First-principles data

The reaction GeH4(g) → GeH3* + H* (dissociative adsorption) at two bonded surface atoms (bare Si and bare Si) on otherwise H-covered Si(110) (1.25 nm² cell) was studied in HSE06-D3(BJ)//r2SCAN+rVV10 with a CCSD(T) cluster correction (remark: not checked against measurements), where its adsorption energy prior to reaction, negative for binding equals -0.34 eV and its reaction energy from separated reactants to product equals -2.53 eV.
The etch step (*O)2SiF2 + H2(g) → (*O)SiHF2 + *OH (H2 breaking the Si-O back bond; once the site has reacted with 1 HF) on SiO2 (amorphous, OH surface density 4.1/nm²) (at the Si that starts bonded to F at 1.57, F at 1.58, O at 1.60 and O at 1.61 Å, whose 1.61 Å bond breaks, 1.45 nm² cell) was studied in rev-vdW-DF2//r2SCAN+rVV10 (remark: not checked against measurements; one patch of a glass that a learned potential made; one site of one small amorphous model; the surface is metastable, as it has a lower form), where its pre-reaction adsorption energy (negative = favorable) equals -0.04 eV, its product energy relative to the separated reactants equals 0.70 eV and its product energy relative to the separated reactants at the best site found equals 0.60 eV.